Simulation summary

Task: estimate the HSE result for Ga₄N₂AsSb [Pmm2].
Answer: electronic density of states near the Fermi level (within about 0.2 eV) 0.157 states/eV per atom

Q: What does vdW-DF3-opt1 give for the Zn-Rh-In compound ZnRhIn₂ [P4/mmm]?
A: The electronic density of states near the Fermi level (within about 0.2 eV) is 0.348 states/eV per atom and the average electron speed at the Fermi level is 6.854 10⁵ m/s.

Task: estimate the HSE03 result for MnNi7 [Fm-3m].
Answer: electronic density of states near the Fermi level (within about 0.2 eV) 0.486 states/eV per atom, spin polarization P close to the Fermi level -46.41 % and largest atomic spin magnetic moment 3.922 Bohr magnetons

Task: estimate the DFT-LDA result for ZrNbSiC [P-6m2] (on the lattice of ZrNbAlC).
Answer: electronic density of states near the Fermi level (within about 0.2 eV) 0.491 states/eV per atom

Task: estimate the SG4 result for TiIrGeSi [P4mm].
Answer: electronic density of states near the Fermi level (within about 0.2 eV) 0.563 states/eV per atom and average electron speed at the Fermi level 3.694 10⁵ m/s

Q: What does r²SCAN give for the Hf-Cu-Ga compound HfCuGa₅ [P4/mmm]?
A: The electronic density of states near the Fermi level (within about 0.2 eV) is 0.300 states/eV per atom.

Task: estimate the vdW-DF2 result for Ta2GaC [R3m].
Answer: electronic density of states near the Fermi level (within about 0.2 eV) 0.383 states/eV per atom and average electron speed at the Fermi level 5.014 10⁵ m/s

Task: estimate the OFR2 result for Y₄NO₃ [Pm-3m].
Answer: electronic density of states near the Fermi level (within about 0.2 eV) 0.279 states/eV per atom